Calculated properties

When the tin zinc selenide SnZnSe$_2$ (R3m, #160) (at 4 GPa) is calculated with r2SCAN+D3(BJ), the min. optical phonon freq. at Γ (imag. as negative) is 41.32 cm⁻¹.
When the silver aluminum boride Ag$_3$AlB$_8$ (P6/mmm, #191) is calculated with GGA-PBEsol, the min. optical phonon freq. at Γ (imag. as negative) is -72.41 cm⁻¹.